r²SCAN gives GaCd2CuS4 (space group Cm, no. 8) a nearest-neighbour bond length d(Ga–S) of 2.28 Å, a nearest-neighbour bond length d(Cu–S) of 2.30 Å and a nearest-neighbour bond length d(Cd–S) of 2.45 Å. r2SCAN+U gives InCo4BaO7 (space group P1, no. 1) a nearest-neighbour bond length d(Co–O) of 1.84 Å, a nearest-neighbour bond length d(In–O) of 2.14 Å and a nearest-neighbour bond length d(Ba–O) of 2.74 Å. r²SCAN gives Ca2SnO2S2 (space group C2/m) a nearest-neighbour bond length d(Sn–O) of 2.00 Å, a nearest-neighbour bond length d(Ca–O) of 2.27 Å and a nearest-neighbour bond length d(Sn–S) of 2.61 Å. r²SCAN gives Na2Al2O7B2 (space group P-31c, no. 163) a nearest-neighbour bond length d(B–O) of 1.37 Å, a nearest-neighbour bond length d(Al–O) of 1.72 Å and a nearest-neighbour bond length d(Na–O) of 2.38 Å. r²SCAN gives SrYGa3O7 (space group Cmm2) a nearest-neighbour bond length d(Ga–O) of 1.79 Å, a nearest-neighbour bond length d(Y–O) of 2.28 Å and a nearest-neighbour bond length d(Sr–O) of 2.53 Å. r²SCAN predicts that Bi6Sr4O19 (space group I23, no. 197) has a nearest-neighbour bond length d(Bi–O) of 2.08 Å and a nearest-neighbour bond length d(Sr–O) of 2.41 Å. r²SCAN predicts that Sr6BP5O20 (space group I-4c2, no. 120) has a nearest-neighbour bond length d(B–O) of 1.46 Å, a nearest-neighbour bond length d(P–O) of 1.51 Å and a nearest-neighbour bond length d(Sr–O) of 2.43 Å. r²SCAN predicts that LiP (space group P21/c, no. 14) has a nearest-neighbour spacing d(P–P) of 2.21 Å and a nearest-neighbour bond length d(Li–P) of 2.57 Å. r2SCAN+U predicts that Mn3Ca2O8 (space group C2/m, no. 12) has a nearest-neighbour bond length d(Mn–O) of 1.86 Å and a nearest-neighbour bond length d(Ca–O) of 2.26 Å. r²SCAN gives Na2BaMgP2O8 (space group P-3, no. 147) a nearest-neighbour bond length d(P–O) of 1.53 Å, a nearest-neighbour bond length d(Mg–O) of 2.07 Å, a nearest-neighbour bond length d(Na–O) of 2.39 Å and a nearest-neighbour bond length d(Ba–O) of 2.79 Å. r²SCAN gives RhPO4 (space group Imma, no. 74) a nearest-neighbour bond length d(P–O) of 1.49 Å and a nearest-neighbour bond length d(Rh–O) of 2.01 Å. r²SCAN gives monoclinic ErLiO2 a nearest-neighbour bond length d(Li–O) of 1.91 Å and a nearest-neighbour bond length d(Er–O) of 2.18 Å. r²SCAN predicts that tetragonal HfH2 has a nearest-neighbour bond length d(Hf–H) of 2.04 Å. r²SCAN gives Zr2Y2N3 (space group C2/m, no. 12) a nearest-neighbour bond length d(Zr–N) of 2.24 Å and a nearest-neighbour bond length d(Y–N) of 2.40 Å. r²SCAN predicts that SmRuAsO (space group P4/nmm) has a nearest-neighbour bond length d(Sm–O) of 2.31 Å and a nearest-neighbour bond length d(Ru–As) of 2.42 Å. r²SCAN predicts that ZrP2O7 (space group Pnnm, no. 58) has a nearest-neighbour bond length d(P–O) of 1.51 Å and a nearest-neighbour bond length d(Zr–O) of 2.07 Å. r²SCAN gives Na3OsO6H2 (space group P21/m, no. 11) a nearest-neighbour bond length d(O–H) of 0.97 Å, a nearest-neighbour bond length d(Os–O) of 1.77 Å and a nearest-neighbour bond length d(Na–O) of 2.29 Å. r2SCAN+rVV10 predicts that hexagonal Ge2Sb2Te5 (space group P-3m1) has a nearest-neighbour bond length d(Ge–Te) of 2.96 Å and a nearest-neighbour bond length d(Sb–Te) of 2.99 Å. r²SCAN gives Y2GeO5 (space group Pnma, no. 62) a nearest-neighbour bond length d(Ge–O) of 1.74 Å and a nearest-neighbour bond length d(Y–O) of 2.27 Å. r²SCAN predicts that Tm3NdS6 (space group P21/m, no. 11) has a nearest-neighbour bond length d(Tm–S) of 2.62 Å and a nearest-neighbour bond length d(Nd–S) of 2.89 Å. r²SCAN predicts that anti-CdI2-type Ti2O has a nearest-neighbour bond length d(Ti–O) of 2.14 Å. r2SCAN+U+rVV10 predicts that Fe3(SO4)2(OH)5·2H2O (space group P1, no. 1) has a nearest-neighbour bond length d(H–O) of 0.97 Å, a nearest-neighbour bond length d(S–O) of 1.46 Å and a nearest-neighbour bond length d(Fe–O) of 1.94 Å. r²SCAN predicts that Nb7BaO9 (space group P4/mmm, no. 123) has a nearest-neighbour bond length d(Nb–O) of 2.09 Å and a nearest-neighbour bond length d(Ba–O) of 2.90 Å. r²SCAN predicts that SmNaGeO4 (space group Pnma, no. 62) has a nearest-neighbour bond length d(Ge–O) of 1.73 Å, a nearest-neighbour bond length d(Sm–O) of 2.28 Å and a nearest-neighbour bond length d(Na–O) of 2.40 Å. r2SCAN+U gives MoSnScO6 (space group P42nm, no. 102) a nearest-neighbour bond length d(Mo–O) of 1.93 Å, a nearest-neighbour bond length d(Sn–O) of 2.04 Å and a nearest-neighbour bond length d(Sc–O) of 2.07 Å. r2SCAN+rVV10 predicts that CdCu2GeTe2Se2 (space group Fmm2, no. 42) has a nearest-neighbour bond length d(Cu–Se) of 2.42 Å, a nearest-neighbour bond length d(Ge–Se) of 2.43 Å, a nearest-neighbour bond length d(Cu–Te) of 2.54 Å and a nearest-neighbour bond length d(Cd–Se) of 2.69 Å. r²SCAN gives In2ScF5 (space group C2/c, no. 15) a nearest-neighbour bond length d(Sc–F) of 2.00 Å and a nearest-neighbour bond length d(In–F) of 2.31 Å. r²SCAN predicts that WLi6N4 (space group P42/nmc, no. 137) has a nearest-neighbour bond length d(W–N) of 1.88 Å and a nearest-neighbour bond length d(Li–N) of 2.03 Å. r2SCAN+rVV10 predicts that Hg4BeSe5 (space group I-4) has a nearest-neighbour bond length d(Be–Se) of 2.24 Å and a nearest-neighbour bond length d(Hg–Se) of 2.65 Å. r²SCAN predicts that Ta6Th2O19 (space group P63/mcm, no. 193) has a nearest-neighbour bond length d(Ta–O) of 1.91 Å and a nearest-neighbour bond length d(Th–O) of 2.31 Å. r2SCAN+U gives TaFeCa2O6 (space group P21/c, no. 14) a nearest-neighbour bond length d(Ta–O) of 1.98 Å, a nearest-neighbour bond length d(Fe–O) of 2.02 Å and a nearest-neighbour bond length d(Ca–O) of 2.33 Å. r²SCAN gives BaC2 (space group C2/c, no. 15) a nearest-neighbour spacing d(C–C) of 1.25 Å and a nearest-neighbour bond length d(Ba–C) of 2.96 Å.